DFT results

| Crystal | Space group | Theory | Atomic volume [A^3/atom] |
|---|---|---|---|
| SnZn<sub>2</sub>O<sub>4</sub> | Pbam | rigid-ion Morse (force field) | 11.4 |